r²SCAN predicts that W35C37 in Cm has a mean atomic volume of 10.4 Å3/atom.

r²SCAN predicts that Ba3Sc2O6 in I4/mmm has a computed band gap Eg of 2.41 eV.

r²SCAN predicts that AlFeTa in Cmcm has a maximum on-site magnetic moment of 2.36 μB, a spontaneous magnetization of 0.00 T, a spin polarization ratio at the Fermi energy (absolute value) of 0.00 % and an energy of the lowest non-ferromagnetic order relative to the ferromagnetic state of -38 meV per magnetic atom.

r²SCAN+rVV10 gives Ba2P2SnTe in Pnma a mean atomic volume of 33.3 Å3/atom.